Relaxed structures from a DFT study of a 6-layer stack of WS2 in AbA CaC BcB CaC AbA BcB stacking; sites lettered from the bottom, anions in capitals

They can include metastable forms, forms that only their symmetry keeps from distorting, and reference structures, such as a clean host or a free molecule. Many lattices were held, and may come from another functional.

A free-standing sheet (12 S and 6 W atoms), relaxed in r2SCAN+rVV10:
18
Lattice="2.7482 -1.5867 0 2.7482 1.5867 0 0 0 49" pbc="T T F"
S 0 0 7.299
W 1.832 0 8.864
S 0 0 10.428
S 3.664 0 13.56
W 0 0 15.126
S 3.664 0 16.69
S 1.832 0 19.811
W 3.664 0 21.376
S 1.832 0 22.941
S 3.664 0 26.06
W 0 0 27.624
S 3.664 0 29.189
S 0 0 32.31
W 1.832 0 33.874
S 0 0 35.44
S 1.832 0 38.572
W 3.664 0 40.136
S 1.832 0 41.701

A free-standing sheet (12 S and 6 W atoms), relaxed in rev-vdW-DF2:
18
Lattice="2.7455 -1.5851 0 2.7455 1.5851 0 0 0 49" pbc="T T F"
S 0 0 7.397
W 1.83 0 8.976
S 0 0 10.555
S 3.661 0 13.606
W 0 0 15.186
S 3.661 0 16.765
S 1.83 0 19.816
W 3.661 0 21.395
S 1.83 0 22.975
S 3.661 0 26.026
W 0 0 27.604
S 3.661 0 29.185
S 0 0 32.235
W 1.83 0 33.814
S 0 0 35.394
S 1.83 0 38.445
W 3.661 0 40.024
S 1.83 0 41.603

A free-standing sheet (12 S and 6 W atoms), relaxed in optB86b-vdW:
18
Lattice="2.7439 -1.5842 0 2.7439 1.5842 0 0 0 49" pbc="T T F"
S 0 0 7.357
W 1.829 0 8.937
S 0 0 10.516
S 3.659 0 13.583
W 0 0 15.163
S 3.659 0 16.743
S 1.829 0 19.808
W 3.659 0 21.388
S 1.829 0 22.968
S 3.659 0 26.033
W 0 0 27.612
S 3.659 0 29.193
S 0 0 32.257
W 1.829 0 33.836
S 0 0 35.417
S 1.829 0 38.484
W 3.659 0 40.063
S 1.829 0 41.642

A free-standing sheet (12 S and 6 W atoms), relaxed in LDA:
18
Lattice="2.7114 -1.5654 0 2.7114 1.5654 0 0 0 49" pbc="T T F"
S 0 0 7.757
W 1.808 0 9.322
S 0 0 10.887
S 3.615 0 13.822
W 0 0 15.389
S 3.615 0 16.954
S 1.808 0 19.896
W 3.615 0 21.463
S 1.808 0 23.029
S 3.615 0 25.973
W 0 0 27.538
S 3.615 0 29.105
S 0 0 32.046
W 1.808 0 33.611
S 0 0 35.178
S 1.808 0 38.112
W 3.615 0 39.678
S 1.808 0 41.243
